First-principles data

monoclinic magnesium copper oxide MgCuO2 [Cm, no. 8] / GGA-PBE / mean distance d_avg of the 4 nearest atoms from the Cu site 1.987 Å
monoclinic magnesium copper oxide MgCu5O6 [Cm, no. 8] / GGA-PBE / mean distance d_avg of the 4 nearest atoms from the Cu site 1.970 Å
MgCuGe2O4 [Pm] / GGA-PBE / mean distance d_avg of the 4 nearest atoms from the Cu site 2.040 Å
monoclinic cadmium copper oxide CdCuO2 [P21/m, no. 11] / PBE+D3(BJ) / mean distance d_avg of the 4 nearest atoms from the Cu site 1.948 Å
CuZn2CdO4 [Pm] / GGA-PBEsol / mean distance d_avg of the 4 nearest atoms from the Cu site 1.980 Å
tetragonal copper tin oxide CuSnO2 [I4mm, no. 107] / GGA-PBE (remark: doubtful) / mean distance d_avg of the 4 nearest atoms from the Cu site 2.032 Å
monoclinic SnCuSi2O6 [C2/c, no. 15] / r²SCAN / mean distance d_avg of the 4 nearest atoms from the Cu site 1.931 Å
monoclinic cadmium copper oxide CdCu3O4 [Pm, no. 6] / GGA-PBEsol / mean distance d_avg of the 4 nearest atoms from the Cu site 1.945 Å
monoclinic MgCu3S3Se [Pm, no. 6] / GGA-PBE / mean distance d_avg of the 4 nearest atoms from the Cu site 2.312 Å